DFT results

r2SCAN meta-GGA run on Ca2NiPt3Ga4 (P-4m2) finished: site moments (Ni) = 0.31 μB
r2SCAN meta-GGA run on Pt4 Sn3 Y2 Zn1 (P-4m2, tetragonal) finished: width of hyperbolic range = 0.00 eV, mean interband ε2 from 800 to 2500 nm = 34
HSE06 hybrid DFT run on C12H12ClCuN5O6 (P-1) finished: computed band gap = 3.8 eV
r²SCAN+U+rVV10 run on CoO2 (C2/m) finished: quadrupole coupling size (O) = 1.60 MHz, highest NQR line (O) = 0.479 MHz
r2SCAN meta-GGA run on Y2Ru3Ge (R-3m) finished: absorption of a small sphere in water (400 to 700 nm) = 16 μm²/μm³, absorption of a small sphere in water (700 to 1350 nm) = 3.8 μm²/μm³
r2SCAN meta-GGA run on Zr3CN2 (P-3m1) finished: colour CIELAB (L*) = 73, colour CIELAB (a*) = 23, colour CIELAB (b*) = 46, colour CIELAB (C*) = 51
r2SCAN meta-GGA run on La3 Mg1 Y1 (C2/m, monoclinic) finished: net magnetic moment = 0.1 μB per atom
r²SCAN+U run on Br2 Cl6 In3 U1 (C2/m, monoclinic) finished: nearest neighbours (In–Br) = 2.59 Å, nearest neighbours (In–Cl) = 2.65 Å, nearest neighbours (U–Cl) = 2.72 Å
r2SCAN meta-GGA run on CaGd2O4 (Cmcm) finished: field gradient Vzz (Ca) = 3.85 ×10²¹ V/m², field gradient's asymmetry (Ca) = 0.72, quadrupole coupling size (Ca) = 3.80 MHz, highest NQR line (Ca) = 0.769 MHz, field gradient Vzz (Gd) = -12.6 ×10²¹ V/m², field gradient's asymmetry (Gd) = 0.70
r2SCAN meta-GGA run on Sb3 Zn1 Zr2 (P-4m2, tetragonal) finished: states at the Fermi level = 0.47 per eV per atom
r2SCAN meta-GGA run on Ir4 Ni1 W3 (I4/mmm, tetragonal) finished: mean Bader basin volume (W) = 12.8 Å³, mean Bader basin volume (Ni) = 10.3 Å³, mean Bader basin volume (Ir) = 16.4 Å³
r²SCAN+rVV10 run on CuAu-type copper indium selenide finished: sunlight absorbed by an opaque piece = 72 %, daylight through a 10 nm film = 57 %, width of hyperbolic range = 0.00 eV, mean interband ε2 from 800 to 2500 nm = 3.1
r2SCAN meta-GGA run on Ba1 Ge2 Li1 Pd2 (P-3m1, trigonal) finished: nearest neighbours (Pd–Ge) = 2.47 Å, nearest neighbours (Li–Pd) = 2.68 Å, nearest neighbours (Ba–Ge) = 3.41 Å
r²SCAN+rVV10 shifted to the HSE06 gap run on C8H10N6O2 (P21/c, monoclinic) finished: refractive index at long wavelengths = 1.79, electronic permittivity = 3.21, refractive index at 589 nm = 1.84, birefringence at long wavelengths = 0.599, birefringence at 589 nm = 0.685, Abbe number = 21
r2SCAN meta-GGA run on Cu3 In2 La1 (Cmmm, orthorhombic) finished: plasma frequency = 4.87 eV, rms Fermi velocity = 6.44 ×10⁵ m/s, resistivity times mean free path = 14.0 ×10⁻¹⁶ Ω m², lowest plasma frequency = 4.41 eV, highest plasma frequency = 5.40 eV, resistivity times mean free path along best axis = 11.4 ×10⁻¹⁶ Ω m²
r2SCAN meta-GGA run on Cr1 Mo2 V1 (P4/mmm, tetragonal) finished: interband ε2 (3 eV) = 25, interband ε2 (5 eV) = 16
r²SCAN+rVV10 run on SrAt3 (P21/m) finished: field gradient Vzz (Sr) = 1.12 ×10²¹ V/m², field gradient's asymmetry (Sr) = 0.94, quadrupole coupling size (Sr) = 8.27 MHz, highest NQR line (Sr) = 1.27 MHz
r2SCAN meta-GGA run on Co4 Ge7 Zr4 (I4/mmm, tetragonal) finished: log moment slope with log volume = 5.55, hydrostatic bulk modulus = 157 GPa
r2SCAN meta-GGA run on Ge1 In1 Sr2 (P21/m, monoclinic) finished: elastic constant (C11) = 64.6 GPa, elastic constant (C12) = 18.2 GPa, elastic constant (C13) = 19.0 GPa, elastic constant (C22) = 78.7 GPa, elastic constant (C23) = 20.7 GPa, elastic constant (C33) = 62.4 GPa
r2SCAN meta-GGA run on Ag4 Al5 Ca2 (Immm, orthorhombic) finished: states at the Fermi level per eV per atom of its element (Ca 3d) = 0.40, states at the Fermi level per eV per atom of its element (Ag 4d) = 0.048, states at the Fermi level per eV per atom of its element (Al 3p) = 0.35
r²SCAN+rVV10 run on C4H18B10N2 (C2/c) finished: mean Bader charge (C) = 0.53 e, mean Bader charge (H) = -0.36 e, mean Bader charge (B) = 0.76 e, mean Bader charge (N) = -1.60 e
r²SCAN+rVV10 run on Cu1 Gd2 Rb1 Se4 (Cmcm, orthorhombic) finished: energy above hull = 0.0 meV/atom, cohesive energy = 4.78 eV/atom, density = 6.12 g/cm³
r²SCAN+rVV10 run on Ag2 Mn1 Sn1 Te4 (Pmn21, orthorhombic) finished: electron density of states mass = 0.23 m_e, effective density of conduction states at 300 K = 2.7e+18 per cm³, distance to the next conduction band of its spin = 0.15 eV, hole mass = 0.73 m_e, hole density of states mass = 1.1 m_e, effective density of valence states at 300 K = 3e+19 per cm³
r2SCAN meta-GGA run on TiPt7Ge2 (I4/mmm) finished: reflectance (450 nm) = 56 %, reflectance (550 nm) = 62 %, reflectance (633 nm) = 60 %, reflectance (650 nm) = 61 %
r2SCAN meta-GGA run on CsSrF3 (Pm-3m) finished: elastic constant (C11) = 99.5 GPa, elastic constant (C12) = 17.8 GPa, elastic constant (C44) = 14.1 GPa
r²SCAN+rVV10 run on C11H15NO4 (P21, monoclinic) finished: mean Bader charge (C) = 0.32 e, mean Bader charge (H) = 0.16 e, mean Bader charge (O) = -1.22 e, mean Bader charge (N) = -1.14 e
r2SCAN meta-GGA run on tetragonal mercury monoxide finished: formation energy = -0.2 eV per atom [measured: HgO (red, Pnma): formation enthalpy -90.8 kJ/mol (298.15 K)]
r2SCAN meta-GGA run on CaCu8Zn3 (P3m1) finished: reflectance (450 nm) = 62 %, reflectance (550 nm) = 65 %, reflectance (633 nm) = 74 %, reflectance (650 nm) = 76 %
r2SCAN meta-GGA run on Pd2 Sc1 Y1 (P4/mmm, tetragonal) finished: formation energy = -0.9 eV per atom
HSE06 hybrid DFT run on Mo9 O26 (P2/c, monoclinic) finished: computed least direct gap = 0.53 eV
r2SCAN meta-GGA run on Sn4 Sr3 Zn2 (C2/m, monoclinic) finished: states at Fermi level with spin-orbit coupling = 0.24 per eV per atom
r2SCAN meta-GGA run on Mo4 Nb3 Ta4 (C2/m, monoclinic) finished: volume = 17 Å³ per atom